When tetragonal C4 U1 W4 (space group I4/m, no. 87) is calculated with DFT-r2SCAN (remark: the magnetic order is undecided), the maximum magnetic moment on an individual atom is 1.41 μ_B, the magnetic polarization J is 0.17 T and the Fermi-level spin polarization magnitude is 7 %.

When NpLa<sub>2</sub>O<sub>4</sub>S (space group Amm2, #38) is calculated with r2SCAN+U (remark: the magnetic order is undecided), the maximum magnetic moment on an individual atom is 2.68 μ_B, the magnetic polarization J is 0.24 T and the lowest energy among non-FM spin configurations, referenced to FM is 0.0 meV per magnetic atom.

When CuC<sub>5</sub>O<sub>2</sub>N<sub>2</sub>H<sub>3</sub>Br (space group Pmc2<sub>1</sub>, #26) is calculated with r2SCAN+rVV10 (remark: the magnetic order is undecided), the maximum magnetic moment on an individual atom is 0.61 μ_B, the magnetic polarization J is 0.07 T, the Fermi-level spin polarization magnitude is 100 % and the lowest energy among non-FM spin configurations, referenced to FM is 0.0 meV per magnetic atom.

We ran DFT-r2SCAN on Tm<sub>3</sub>S<sub>2</sub> (space group P-3m1, #164) (remark: 4f moments left out; the magnetic order is undecided) and found that its maximum magnetic moment on an individual atom is 0.08 μ_B, its magnetic polarization J is 0.04 T, its Fermi-level spin polarization magnitude is 27 % and its lowest energy among non-FM spin configurations, referenced to FM is 2 meV per magnetic atom.

We ran DFT-r2SCAN on cubic TcSrO<sub>3</sub> and found that its maximum magnetic moment on an individual atom is 1.46 μ_B, its magnetic polarization J is 0.00 T and its lowest energy among non-FM spin configurations, referenced to FM is -440 meV per magnetic atom. In the lab, TcSrO3 (orthorhombic perovskite, Pnma) shows an ordered moment of 2.13 μB (for Tc, 4 K).

We ran r2SCAN+rVV10 on triclinic Cr3 Fe1 O12 Tb4 (space group P-1, no. 2) (remark: 4f moments left out) and found that its maximum magnetic moment on an individual atom is 3.85 μ_B, its magnetic polarization J is 0.11 T and its lowest energy among non-FM spin configurations, referenced to FM is -60 meV per magnetic atom.

When Mn<sub>2</sub>MgNaGeAs (space group P4mm, #99) is calculated with DFT-r2SCAN, the maximum magnetic moment on an individual atom is 3.79 μ_B, the magnetic polarization J is 0.00 T, the Fermi-level spin polarization magnitude is 0.00 % and the lowest energy among non-FM spin configurations, referenced to FM is -299 meV per magnetic atom.

We ran DFT-r2SCAN on Al<sub>4</sub>Fe<sub>8</sub>MnTa<sub>3</sub> (space group Pm-3m, #221) and found that its maximum magnetic moment on an individual atom is 2.82 μ_B, its magnetic polarization J is 0.00 T and its lowest energy among non-FM spin configurations, referenced to FM is -39 meV per magnetic atom.

We ran DFT-r2SCAN on Zr<sub>2</sub>HfC<sub>2</sub> (space group R-3m, #166) and found that its maximum magnetic moment on an individual atom is 0.10 μ_B, its magnetic polarization J is 0.00 T, its Fermi-level spin polarization magnitude is 0.00 % and its lowest energy among non-FM spin configurations, referenced to FM is -10 meV per magnetic atom.

When Co<sub>2</sub>NbSc<sub>2</sub> (space group Immm, #71) is calculated with DFT-r2SCAN (remark: the magnetic order is undecided), the maximum magnetic moment on an individual atom is 0.56 μ_B, the magnetic polarization J is 0.00 T, the Fermi-level spin polarization magnitude is 0.00 % and the lowest energy among non-FM spin configurations, referenced to FM is -2 meV per magnetic atom.

We ran DFT-r2SCAN on CsPuO4 (space group P21/c) and found that its maximum magnetic moment on an individual atom is 0.97 μ_B, its magnetic polarization J is 0.00 T and its lowest energy among non-FM spin configurations, referenced to FM is -9 meV per magnetic atom.

We ran SCAN on La2RuIrO7 (space group Imma) and found that its maximum magnetic moment on an individual atom is 1.09 μ_B and its magnetic polarization J is 0.00 T.